{"formula": "Cs₃K(SO₄)Te", "sg": "#26", "xc": "HSE06", "V/N [Å³ per atom]": 28.9}
{"formula": "NaSrSb", "sg": "P-62m", "xc": "r2SCAN+rVV10", "V/N [Å³ per atom]": 31.5}
{"formula": "Si₉O₄N₆", "sg": "#4", "xc": "r2SCANh", "V/N [Å³ per atom]": 13.3}
{"formula": "Ba₁₅V₃₂Sb₂O₈₃(SeO₃)₁₅", "sg": "#6", "xc": "r2SCAN", "net magnetic moment μ [μB/atom]": 0.00}